{"formula": "Al at the Rh/β-Si3N4 coincidence phase boundary, (111) plane of Rh against (0001) plane of β-Si3N4", "case": "most stable site, solute coverage 1 atom per 1.56 nm², 25:3 coincidence cell, 30° rotation, Si3N4 strained 2% and 2%", "xc": "r²SCAN", "remark": "an idealized interface, with no sites tried inside the Si3N4", "nearest Rh neighbour distance from the Al solute [Å]": 2.66, "Bader charge on the Al solute atom [e]": 2.14, "Hirshfeld-projected local moment on the Al impurity atom [μB]": 0.00, "Voronoi volume of the Al solute [Å^3]": 13.6}
{"formula": "H2Se adsorbed on Si(100)-(2×1), with one H on each dimer atom", "case": "coverage 0.85 per nm², intact", "xc": "HSE06-D3//r²SCAN+rVV10", "remark": "not checked against measurements", "adsorption energy (negative if bound) [eV]": -0.27}
{"formula": "bare (101)-oriented anatase TiO2 substrate", "case": "ordered monolayer of the carboxylic acid C13H26O2 (R-COOH → RCOO* + H*, R = dodecyl, H* on a surface anion)", "xc": "rev-vdW-DF2", "remark": "not checked against measurements; a small difference, which magnifies errors", "differential reaction energy per molecule from 2.58 to 3.45 molecules/nm² (negative = favorable) [eV]": -2.2, "differential reaction energy per molecule from 3.45 to 5.17 molecules/nm² (negative = favorable) [eV]": -2.1}
{"formula": "bixbyite In2O3", "case": "Pd substituting for In, site 8a, first shell 6 × O at 2.18 Å on average, μi = μi(elemental)", "xc": "r²SCAN with HSE06 band edges", "remark": "not checked against measurements", "midgap formation energy [eV]": 2.73, "preferred defect charge q with the electron chemical potential at mid-gap [e]": 1}